compound & space group & case & theory & remark & result \\
\hline
TaB2 & P6/mmm & Sb diffusion by exchange with a vacancy, on the Ta sublattice, in a pair with one Ta vacancy & r²SCAN & - & Bader charge of Sb (in the lowest state) 0.98 e; magnetic moment of Sb (in the lowest state) 0 μB; relaxation volume (in the lowest state) 4.5 Å³; shortest Sb-B distance (in the lowest state) 2.28 Å; shortest Sb-Ta distance (in the lowest state) 2.93 Å \\
Ni interstitial in a-Zr2Al2O7 & - & charge 0 e, most stable site in each amorphous cell, cell-averaged & HSE06 on r2SCAN geometries & not checked against measurements; a learned potential made the glass; charge or spin leaves the guest in some cells; an electronic state is unsure & solution energy (against a free Ni atom) -1.46 eV \\
Co monomer on Al(111) with a quarter of the first-layer atoms replaced by Ru & - & - & RPBE & the same calculation in r2SCAN+rVV10 missed its lab check on metal adatoms; the adatom is metastable, as it's lower once it enters or rearranges the surface; functionals disagree on its spin; the added element's arrangement is assumed & adsorption energy from the free atom (negative if bound) -2.843 eV \\
atomic Si on the Ru(10-15) stepped surface & - & silicon in the energetically favored site, area density 1.0 nm⁻² & rev-vdW-DF2 & - & vibrational frequency of Si in the fixed host (lowest of three modes) 216 cm⁻¹; vibrational frequency of Si in the fixed host (middle of three modes) 226 cm⁻¹; vibrational frequency of Si in the fixed host (highest of three modes) 298 cm⁻¹ \\
α-quartz GeO2 & P3121 & Y on Ge's site, charge 0, spin 1/2, about C1 symmetry, nucleus: Ge with 4 O at 1.73 to 1.74 Å, 4.43 Å from the atom with the most spin & HSE06 & a lower, rearranged state exists & quadrupole coupling eQVzz/h of ⁷³Ge 8.03 MHz; field-gradient asymmetry η 0.77; net spin on the atom (in its Voronoi cell) 0.000 electrons \\
gaseous GaH2I & - & name: dihydridoiodogallium & binary-encounter-Bethe (BEB) theory on G0W0 levels//ωB97X-D3(BJ) & not checked against measurements & total electron-impact ionization cross section at 10 eV 0.0488 Å²; total electron-impact ionization cross section at 12 eV 0.950 Å²; total electron-impact ionization cross section at 15 eV 2.72 Å²; total electron-impact ionization cross section at 20 eV 5.12 Å²; total electron-impact ionization cross section at 30 eV 7.87 Å²; total electron-impact ionization cross section at 50 eV 9.50 Å² \\
perovskite SrTiO3 with 1 In for Ti and 1 Nb for Ti in 8 formula units & - & lowest arrangement found, stress-free, space group P1 & DD-PBE0 on r2SCAN+rVV10 geometries & not checked against measurements & calculated band gap 3.5 eV \\
H-covered GaN(0001) & - & reaction Zn(C2H5)2(g) + H* → ZnC2H5* + C2H6(g) (exchange with a surface group; the molecule's C atom bonds to the surface group's H atom, and the rest of the molecule stays on the surface) at a surface Ga atom, H on three top atoms in four, 1.05 nm² cell & RPBE//r2SCAN+rVV10 & not checked against measurements & adsorption energy before reaction (negative if bound) 0.20 eV; reaction energy (from the separated reactants to the separated products) -0.80 eV \\
clean (111) facet of bixbyite-structured In2O3 & - & surface In atom (bonded to 5 O, and to N of the adsorbate; 1.0 Å below the adsorbate-free surface's top heavy atom; one of 2 alike) beside intact adsorbed SiMe2(NMe2)2, areal coverage of 0.56 per square nanometer & r2SCAN ΔSCF on r2SCAN+rVV10 geometries & its lab check passed, but had no case like this; its calibration, in a metal, may not carry over & core-level In 3d5/2 binding energy (from the vacuum level of the adsorbate-free surface, calibrated to one measured line) 449.48 eV \\
pristine m-HfO2(-111) surface & - & band of the symmetric C-H stretch of CH3 bonded to Si (the lower in wavenumber of 2 such; one mode per cell) at the reacting site after the step SiMe2(NMe2)2 → SiMe2(NMe2)* + NMe2*, 1.3 nm² surface cell & r2SCAN+rVV10 & such values missed their lab check in r2SCAN+rVV10; the product may have lower forms & harmonic wavenumber 2968 cm-1; anharmonic wavenumber (Morse estimate) 2828 cm-1; harmonic wavenumber with D in place of H 2139 cm-1 \\
twofold-coordinated O with a dangling bond (bonded to two Hf) near the a-HfO2/monolayer-MoS2 interface & - & 1.5 Å into the amorphous HfO2 from interface 2, total charge 0, reaction: O-H + H′2 → O-H′ + HH′ & HSE06+D3(BJ) + transition-state theory with a kT/h prefactor & one path at one site in one model; may include a change elsewhere in the stack; not checked against measurements & log10 of the zero-point-corrected forward rate per second (at 125 °C) -10.3; log10 of the zero-point-corrected forward rate per second (at 400 °C) -0.6; log10 of the zero-point-corrected reverse rate per second (at 125 °C) -6.7; log10 of the zero-point-corrected reverse rate per second (at 400 °C) 1.5 \\
2×1-reconstructed (100) face of silicon with each row consisting of identically oriented OH–Si–Si–H dimers & - & band of the bend of OH bonded to Si (mixed with the Si-O stretch of OH bonded to Si; motion of the slab's own bonds; the lower in wavenumber of 2 such; one mode per cell) at the reacting site before the step O-H* + O-MoO2Cl* → (O)2MoO2* + HCl (earlier: MoO2Cl2 binds at O-H and loses Cl as HCl), 1.2 nm² surface cell & rev-vdW-DF2 & not checked against measurements & infrared intensity (per cell, field normal to the surface) 6.1 km/mol \\
wurtzite AlN & P63mc & Be on Al's site next to Ca on Al's site, in its lowest form at each charge & HSE06 & not checked against measurements & lowest principal value of the elastic dipole (positive if it expands the crystal) (charge -1, Fermi level at the valence band top) 2.0 eV; middle principal value of the elastic dipole (positive if it expands the crystal) (charge -1, Fermi level at the valence band top) 13.1 eV; highest principal value of the elastic dipole (positive if it expands the crystal) (charge -1, Fermi level at the valence band top) 15.5 eV \\
α-cristobalite SiO2(101) slab bearing 4.9 single silanols (≡Si-OH) per square nanometer of surface & - & band of the In-O stretch of OH bonded to In (one mode per cell) at the reacting site after the step In-O-H* + HfCl4 → In-O-HfCl3* + HCl (earlier: InMe3 binds at O-H and loses Me as CH4, then H2O replaces the grafted group's Me with OH, releasing CH4 (twice)), 1.6 nm² surface cell & PBEsol & such values missed their lab check in r2SCAN+rVV10; another conformer than in r2SCAN+rVV10; the product may have lower forms & harmonic wavenumber 553 cm-1 \\
RuTi & Pm-3m & Ru-site Mg, Δμi ≤ 0 and vacancy E_f ≥ 0 as the only bounds on the rich limits, no limits from other compounds & PBEsol on r2SCAN geometries & not checked against measurements & solution energy (Ru-rich, Mg from bulk Mg) 2.20 eV; solution energy (Ti-rich, Mg from bulk Mg) 0.69 eV \\
cubic GaP & - & P-site Bi & DD-RSH-CAM & - & distance from the Bi atom to its nearest neighbour, Ga (charge +1) 2.59 Å; displacement of the Bi atom from the lattice site (charge +1) 0.04 Å \\